Simulation summary

According to DFT-r2SCAN, an O atom (bonded to 2 In and 2 Zn; 3.27 Å from the defect) at interstitial H (charge +1; as a hydroxyl; nearest metals Ga at 2.4 Å, Zn at 2.7 Å, Zn at 2.8 Å, Zn at 2.9 Å and Ga at 3.0 Å) in amorphous InGaZnO_x (In/Ga/Zn molar ratio 3/1/1) (remark: not checked against measurements; a learned potential made the glass; without the cell's charged background, about 0.2 eV higher per unit of positive charge; with the core hole its sign may differ) has an initial-state O 1s core-level binding energy shift relative to the O average in the defect-free film of 0.82 eV and an initial-state contribution to the O 1s binding energy shift, referenced to the same atom with no defect present of 0.28 eV. At the DFT-r2SCAN level, an O atom (neighbours Ga at 1.87 Å (which has 4 O), Zn at 1.95 Å (4 O), Zn at 2.03 Å (5 O), Zn at 2.20 Å (5 O); 3.74 Å from the defect) at an O vacancy (charge +2; the missing O was bonded to 1 In, 1 Ga and 1 Zn; nearest metals Ga at 1.9 Å, In at 2.1 Å, Zn at 2.3 Å, Zn at 3.2 Å and Zn at 3.3 Å) in amorphous In-Ga-Zn oxide (In:Ga:Zn = 1:1:4) (remark: not checked against measurements; a learned potential made the glass; includes a lasting rearrangement of the glass; without the cell's charged background, about 0.2 eV higher per unit of positive charge; with the core hole its sign may differ) shows an initial-state O 1s core-level binding energy shift relative to the O average in the defect-free film of 0.66 eV and an initial-state contribution to the O 1s binding energy shift, referenced to the same atom with no defect present of 0.88 eV. According to DFT-r2SCAN, an O atom (bonded to 1 In, 1 Ga and 2 Zn; 2.90 Å from the defect) (the lower in shift of 2 such) at interstitial H (charge -1; as H on metal; nearest metals Zn at 1.7 Å, Zn at 1.7 Å, Zn at 2.6 Å, Zn at 2.8 Å and Zn at 3.3 Å) in amorphous InGaZnO4 (remark: not checked against measurements; a learned potential made the glass; usually not the lowest form at this charge; includes a lasting rearrangement of the glass; without the cell's charged background, about 0.2 eV higher per unit of positive charge; with the core hole its sign may differ) has an initial-state O 1s core-level binding energy shift relative to the O average in the defect-free film of 0.00 eV and an initial-state contribution to the O 1s binding energy shift, referenced to the same atom with no defect present of 0.17 eV. At the DFT-r2SCAN level, an O atom (bonded to 1 In, 1 Ga and 1 Zn; 3.92 Å from the defect) at interstitial H (charge -1; as H on metal; nearest metals Zn at 1.8 Å, In at 1.8 Å, Ga at 2.6 Å, Zn at 2.9 Å and Zn at 3.0 Å) in amorphous InGaZnO_x (In/Ga/Zn molar ratio 1/3/2) (remark: not checked against measurements; a learned potential made the glass; usually not the lowest form at this charge; without the cell's charged background, about 0.2 eV higher per unit of positive charge; with the core hole its sign may differ) shows an initial-state O 1s core-level binding energy shift relative to the O average in the defect-free film of -0.61 eV and an initial-state contribution to the O 1s binding energy shift, referenced to the same atom with no defect present of -0.25 eV. At the DFT-r2SCAN level, an O atom (bonded to 1 Ga and 2 Zn; 3.15 Å from the defect) at interstitial H (charge -1; as a hydroxyl; nearest metals Ga at 2.3 Å, Ga at 2.5 Å, Ga at 2.6 Å, Zn at 3.1 Å and Zn at 3.1 Å) in amorphous Ga-Zn-O with Ga:Zn = 1:2 (remark: not checked against measurements; a learned potential made the glass; metals trap two of the electrons, and in HSE06 such forms are almost never as stable as charge +1; without the cell's charged background, about 0.2 eV higher per unit of positive charge; with the core hole its sign may differ) shows an initial-state O 1s core-level binding energy shift relative to the O average in the defect-free film of -0.34 eV and an initial-state contribution to the O 1s binding energy shift, referenced to the same atom with no defect present of -0.34 eV. At the DFT-r2SCAN level, an O atom (neighbours Ga at 1.90 Å (which has 4 O), Zn at 1.96 Å (3 O), Zn at 2.08 Å (4 O), In at 2.26 Å (5 O); 2.98 Å from the defect) at an O vacancy (charge +2; the missing O was bonded to 1 In and 2 Zn; nearest metals Zn at 2.2 Å, In at 2.6 Å, Zn at 2.9 Å, Zn at 3.2 Å and In at 3.2 Å) in amorphous InGaZnO_x (In/Ga/Zn molar ratio 3/1/2) (remark: not checked against measurements; a learned potential made the glass; without the cell's charged background, about 0.2 eV higher per unit of positive charge; with the core hole its sign may differ) shows an initial-state O 1s core-level binding energy shift relative to the O average in the defect-free film of 1.24 eV and an initial-state contribution to the O 1s binding energy shift, referenced to the same atom with no defect present of 0.53 eV. According to DFT-r2SCAN, an O atom (bonded to 1 In, 1 Ga and 2 Zn; 3.73 Å from the defect) at an O vacancy holding two H (charge 0; as two H on metals; the missing O was bonded to 1 In and 3 Zn; nearest metals Zn at 1.8 Å, In at 2.1 Å, Zn at 2.1 Å, Zn at 2.6 Å and Zn at 3.5 Å) in amorphous InGaZnO_x (In/Ga/Zn molar ratio 1/1/2) (remark: not checked against measurements; a learned potential made the glass; with the core hole its sign may differ) has an initial-state O 1s core-level binding energy shift relative to the O average in the defect-free film of 0.26 eV and an initial-state contribution to the O 1s binding energy shift, referenced to the same atom with no defect present of 0.17 eV. According to DFT-r2SCAN, an O atom (bonded to 2 In and 1 Zn; 3.14 Å from the defect) at an O vacancy holding one H (charge -1; as H on metal; the missing O was bonded to 1 In, 1 Ga and 1 Zn; nearest metals Ga at 1.4 Å, In at 1.8 Å, Zn at 2.2 Å, In at 3.2 Å and Zn at 3.3 Å) in amorphous In-Ga-Zn oxide (In:Ga:Zn = 4:2:3) (remark: not checked against measurements; a learned potential made the glass; it may ionize in a larger cell; metals trap two of the electrons, and in HSE06 such forms are almost never as stable as charge +1; without the cell's charged background, about 0.2 eV higher per unit of positive charge; with the core hole its sign may differ) has an initial-state O 1s core-level binding energy shift relative to the O average in the defect-free film of -0.41 eV and an initial-state contribution to the O 1s binding energy shift, referenced to the same atom with no defect present of -0.05 eV. At the DFT-r2SCAN level, an O atom (bonded to 3 In; 3.28 Å from the defect) at interstitial H (charge -1; as H on metal; nearest metals Ga at 1.8 Å, In at 1.9 Å, Ga at 2.8 Å, In at 3.1 Å and In at 3.3 Å) in amorphous In-Ga-Zn oxide (In:Ga:Zn = 2:2:1) (remark: not checked against measurements; a learned potential made the glass; usually not the lowest form at this charge; without the cell's charged background, about 0.2 eV higher per unit of positive charge; with the core hole its sign may differ) shows an initial-state O 1s core-level binding energy shift relative to the O average in the defect-free film of -0.88 eV and an initial-state contribution to the O 1s binding energy shift, referenced to the same atom with no defect present of -0.08 eV.